compound  symmetry  system  theory  remark  formation energy [eV]
Y₂O₃ (yttrium oxide)  R-3c  V_O⁰ defect, 30-atom host supercell, Y-rich regime  r²SCAN+D3(BJ)  doubtful: it includes the strain energy of another functional's geometry  0.73
AlGaO₃ (aluminum gallium oxide)  R3c  Al_Ga⁰ defect, 40-atom host supercell, chemical potentials taken from the elemental phases  r²SCAN+D4  -  -3.01
wurtzite CdTe  P63mc  neutral Te-on-Cd antisite, 36-atom cell, Cd-rich  MACE-MPA-0 (machine-learned potential)  -  3.06
In₂GaP₃ (indium gallium phosphide)  Imm2  V_Ga⁰ defect, 30-atom host supercell, chemical potentials taken from the elemental phases  PBEsol  -  4.28
ZnSiN₂  R3m  V_N⁰ defect (next to 3 Si and 1 Zn), -1.2% biaxial strain in the (0001) plane of the ordered structure, 28-atom supercell, referenced to the pure elements  PBE  doubtful: it includes the strain energy of another functional's geometry  4.68
NbWS₃Te  P3m1  V_Te⁰ defect, +0.8% biaxial strain in the (0001) plane of the ordered structure, 24-atom supercell, referenced to the pure elements  PBE  doubtful: it includes the strain energy of another functional's geometry  1.66
Al₂PAs  P-4m2  Oᵢ⁰ defect, 32-atom host supercell, chemical potentials taken from the elemental phases  r2SCAN  doubtful: it includes the strain energy of another functional's geometry  -2.03
GeC₇  P-43m  V_C⁰ defect (next to 3 C and 1 Ge), 32-atom host supercell, Ge-rich regime  PBEsol  doubtful: it includes the strain energy of another functional's geometry  0.22